Simulation summary

The reaction OH* + phenol → OPh* + H2O (surface group's replacement) on (101) face of α-cristobalite (SiO$_{2}$) bearing 4.9 single silanols (≡Si–OH) per square nanometre (1.63 nm² cell) was studied in HSE06-D3(BJ)//r2SCAN+rVV10 (remark: not checked against measurements), where its reactant adsorption energy (negative if bound) equals -1.01 eV, its reaction energy from separated reactants to separated products equals -0.12 eV, its net energy change from isolated reactants to isolated products at the most favorable site examined equals -0.23 eV, its reaction energy ΔE$_{r}$ before product desorption, referenced to the separated reactants equals -0.52 eV and its energy change on desorption of the product molecule (adsorbed → gas) equals 0.40 eV.
The reaction Al-N-H* + AlMe3 → Al-N-AlMe2* + CH4 (next cycle's ligand exchange; following N-H* + AlMe3 → N-AlMe2* + CH4 and then N-AlMe2* + NH3 → N-AlMe(NH2)* + CH4 and then N-AlMe(NH2)* + NH3 → N-Al(NH2)2* + CH4; the grafted Al is bonded to one N and two NH2 of the surface) on (0001) face of β-Si$_{3}$N$_{4}$ bearing 6.0 NH$_{2}$ and 6.0 NH per 100 Å² (1.50 nm² cell) was studied in HSE06-D3(BJ)//r2SCAN+rVV10 (remark: not checked against measurements), where its reactant adsorption energy (negative if bound) equals -1.83 eV.
The reaction B2H6(g) → BH3* + BH3(g) (dissociative adsorption) at the two atoms of one dimer (bare Ge and bare Ge) on Ge(001)-2×1:H (otherwise fully H-covered) at +1.5% in-plane strain (2.64 nm² cell) was studied in r2SCAN+rVV10 (remark: not checked against measurements), where its adsorption energy before reaction (negative if bound) equals -0.29 eV, its reaction energy from separated reactants to separated products equals 1.05 eV and its reaction energy for the lowest-energy site found, between separated reactants and separated products equals 0.56 eV.
Within HSE06-D3(BJ)//r2SCAN+rVV10, the reaction OH* + MeOH → OMe* + H2O (surface group's replacement) on hydroxylated rutile SnO$_{2}$ (110) surface with terminal and bridging OH densities of 4.7 and 4.7 nm⁻² respectively (1.29 nm² cell) (remark: not checked against measurements; sensitive to the slab's thickness) is found to have an adsorption energy before reaction (negative if bound) of -0.68 eV and a reaction energy from separated reactants to separated products of 0.00 eV.
The reaction O-TiCl3* + H2O → O-TiCl2(OH)* + HCl (co-reactant's ligand exchange; following O-H* + TiCl4 → O-TiCl3* + HCl; the grafted Ti is bonded to one O and one OH of the surface) on amorphous HfO2 with 6.7 OH per nm² (1.19 nm² cell) was studied in RPBE//r2SCAN+rVV10 (remark: not checked against measurements; one patch of a glass that a learned potential made), where its reactant adsorption energy (negative if bound) equals -0.18 eV, its reaction energy from separated reactants to separated products equals 0.03 eV, its reaction energy ΔE$_{r}$ before product desorption, referenced to the separated reactants equals -0.01 eV and its energy change on desorption of the product molecule (adsorbed → gas) equals 0.03 eV.
Within HSE06-D3(BJ)//r2SCAN+rVV10 with a CCSD(T) cluster correction, the reaction Si-H* + SiH2(NMe2)2 → Si-SiH2(NMe2)* + HNMe2 (ligand exchange on a hydrogen-ended surface) on hydrogen-passivated Si(100)-2×1 surface with one H bonded to each dimer Si atom (1.18 nm² cell) (remark: not checked against measurements) is found to have a reactant adsorption energy (negative if bound) of -0.62 eV and a reaction energy from separated reactants to separated products of 0.21 eV.
The etch step Cl2(g) → Cl (held as an anion, near the surface but with no covalent bond to it) + Cl (on a further Ge and a further Si), with the surface's Ge-Si parted (the first reaction of Cl2 near the Si-Ge back bond of (*Ge)2(*GeCl)SiCl) on Si$_{0.5}$Ge$_{0.5}$(100)-(2×1):Cl (one Cl per dimer atom) (near the site: one Ge that starts bonded to Si at 2.38, Ge at 2.44, Ge at 2.44 and Ge at 2.45 Å, 1.22 nm² cell) was studied in RPBE//r2SCAN+rVV10 (remark: not checked against measurements; one random arrangement of the alloy), where its reactant adsorption energy (negative if bound) equals 0.10 eV and its energy of the product state with respect to the non-interacting reactants equals 0.70 eV.